DFT results

DFT (r2SCAN) predicts that H adatom on CsCl-type ScAl(110), one per surface cell (lateral cell area of 128 Å²) (remark: not checked against measurements; the bare face reconstructs in this cell) has a fraction of reflected electrons with conserved in-plane wavevector of 0.90 and an interband reflection fraction for electrons of 0.04.
DD-PBE0 on HSE06 geometries gives a Ge monovacancy (V_{Ge}) in zinc blende Si0.5Ge0.5 [No. 216] (an ordered alloy, charge -1, spin 1/2, about Cs symmetry, nucleus: Ge with 4 Si at 2.40 to 2.42 Å, 6.26 Å from the atom with the most spin) (remark: a lower, rearranged state exists; the state is in doubt; the ground state is unsure; the isotropic part lacks core polarization) an isotropic hyperfine coupling A_iso of the ⁷³Ge nucleus of -2.95 MHz and an anisotropic ⁷³Ge hyperfine coupling constant b (A∥ = a + 2b) of -0.90 MHz.